Computed values

Formula  Space group  Theory  Calculated least direct gap [eV]  Density [g/cm³]  Energy above competing phases [meV/atom]  experiment
AlSbTe  Ima2  r2SCANh  2.17  3.56  16  -
K2ThF6  No. 162  PBE0  9.31  3.75  71  K2ThF6 (hexagonal, P-62m): density = 4910 kg/m³